Simulation summary

According to HSE06, Li3AgCl4 (I-42m, tetragonal) has a computed band-gap energy of 5.08 eV.

According to vdW-DF3-opt2, Ba2PdO4 (Cmmm) has a volume per atom of 19.7 Å³/atom.

According to PET-MAD-S 1.6 (machine-learned potential), TaTi2AlB (P4/mmm) has a min. optical phonon freq. at Γ (imag. as negative) of 172.8 1/cm.

At the HLE16 level, Na2GeBr2Cl2 (Cmmm, orthorhombic) (+3% uniaxial strain along [010]) (remark: doubtful) shows a relative permittivity ε_r (electronic contribution, averaged over directions) of 2.919 and a long-wavelength refractive index n_∞ averaged over polarisation directions of 1.709.